Calculated properties

Task: estimate the TASK result for Ba$_{5}$Sr$_{2}$O$_{5}$(O$_{2}$)$_{2}$ [P$\bar{1}$, #2].
Answer: calculated excess of the least direct gap over the band gap in TASK 0.04 eV

Task: estimate the TASK result for IrPO$_{4}$ [Cmcm, #63].
Answer: calculated excess of the least direct gap over the band gap in TASK 0.06 eV

Q: What does TASK give for Ba$_{2}$HfO$_{4}$ [I4/mmm, #139]?
A: The calculated excess of the least direct gap over the band gap in TASK is 0.16 eV.

Q: What does TASK give for rhodium(III) phosphate [Imma, #74]?
A: The calculated excess of the least direct gap over the band gap in TASK is 0.03 eV.

Task: estimate the TASK result for Ti$_{3}$V$_{5}$Co$_{8}$Cu$_{3}$Si$_{8}$ [Pmm2, #25].
Answer: calculated excess of the least direct gap over the band gap in TASK 0.11 eV

Q: What does TASK give for SrNd$_{2}$Ga$_{2}$O$_{7}$ [Cc, #9] (remark: 4f levels left out)?
A: The calculated excess of the least direct gap over the band gap in TASK is 0.00 eV.

Q: What does TASK give for Hf(CN2)2 [Pbcn]?
A: The calculated excess of the least direct gap over the band gap in TASK is 0.00 eV.

Q: What does TASK give for Cu$_{2}$InAlSe$_{2}$S$_{2}$ [P1, #1]?
A: The calculated excess of the least direct gap over the band gap in TASK is 0.00 eV.

Task: estimate the TASK result for NdBe2BN3H [P-62c] (remark: 4f levels left out).
Answer: calculated excess of the least direct gap over the band gap in TASK 0.15 eV

Task: estimate the TASK result for Sm4Be2Al2O11 [C2] (remark: 4f levels left out).
Answer: calculated excess of the least direct gap over the band gap in TASK 0.00 eV

Q: What does TASK give for Ba3BiO5 [C2]?
A: The calculated excess of the least direct gap over the band gap in TASK is 0.80 eV.

Q: What does TASK give for dysprosium(III) oxide [Pnma, #62] (remark: 4f levels left out)?
A: The calculated excess of the least direct gap over the band gap in TASK is 0.00 eV.

Task: estimate the TASK result for MgGa$_{2}$Al$_{2}$O$_{7}$ [P2$_{1}$/m, #11].
Answer: calculated excess of the least direct gap over the band gap in TASK 0.00 eV

Q: What does TASK give for LuHfTaN$_{4}$ [P2$_{1}$, #4]?
A: The calculated excess of the least direct gap over the band gap in TASK is 0.34 eV.

Task: estimate the TASK result for NdB$_{3}$N$_{4}$ [P$\bar{6}$2c, #190] (remark: 4f levels left out).
Answer: calculated excess of the least direct gap over the band gap in TASK 0.00 eV

Task: estimate the TASK result for Ba$_{2}$BeO$_{3}$ [C2/m, #12].
Answer: calculated excess of the least direct gap over the band gap in TASK 0.07 eV

Q: What does TASK give for calcium metatantalate [Pmc2$_{1}$, #26]?
A: The calculated excess of the least direct gap over the band gap in TASK is 0.01 eV.

Task: estimate the TASK result for quartz-type BPO4 [P3121].
Answer: calculated excess of the least direct gap over the band gap in TASK 0.14 eV

Q: What does TASK give for pyrite-type SiN$_{2}$?
A: The calculated excess of the least direct gap over the band gap in TASK is 0.57 eV.